First-principles data

Task: estimate the harmonic transition-state theory on rev-vdW-DF2 result for the reaction Ru(CH2CHCHCH2)(PhEt)* → Ru(PhEt)* + CH2CHCHCH2* on Ru(0001) precovered with 1.3 PhEt per nm² (1.59 nm² cell, PhEt: ethylbenzene) (remark: this method missed its lab check on clean surfaces' barriers; the barrier may be far too high, as the path may not begin at the reactant's lowest pose; DFT didn't follow the whole path; may be too fast, as any rise to the separated fragments isn't counted).
Answer: base-10 logarithm of the reaction probability per incident gas molecule at 300 °C, if not blocked by the layer 0.0